Q: What does RPBE give for a (110)-oriented Ga2CuRu surface in Cmme?
A: The ΔE_H (RPBE) is -0.278 eV.

Task: estimate the RPBE result for the (10-11) surface of Au2Bi3Sb in R-3.
Answer: ΔE_H (RPBE) 0.56 eV, ΔE_O (RPBE) 1.10 eV and ΔE_H* − ΔE_O* (RPBE) -0.54 eV

Q: What does RPBE give for SnNa3Sb3 in Cm (remark: +0.61 eV on another face)?
A: The ΔE_H (RPBE) is -0.13 eV.

Q: What does RPBE give for a (111)-oriented Al16Rh7Ti6 surface in Fm-3m?
A: The ΔE_H (RPBE) is -1.268 eV.